Calculated properties

A (010)-oriented slab of BaSr (thickness ≈ 13 Å, indexed as {110} in the underlying cubic cell, Ca substituted for the outermost Ba) was studied in DFT (PBE), where its density of electronic states g(E) within roughly 0.2 eV on either side of the Fermi level equals 1.216 states/eV per atom.
A (0001)-oriented slab of Ni (~10 Å thick, outermost Ni replaced by Au) was studied in DFT-LDA, where its density of electronic states g(E) within roughly 0.2 eV on either side of the Fermi level equals 1.333 states/eV per atom, its spin polarisation of the electronic states near the Fermi level equals -73.29 % and its maximum local spin moment equals 0.669 Bohr magnetons.